First-principles data

HSE06 predicts that C6H18B3Cl6N3Si3 (R3c) has a theoretical least direct gap of 6.75 eV and a theoretical band gap with spin-orbit coupling of 6.72 eV. r²SCAN predicts that Ce7Rh3 (P63mc) has a mean Bader charge (Ce) of 0.77 e and a mean Bader charge (Rh) of -1.80 e.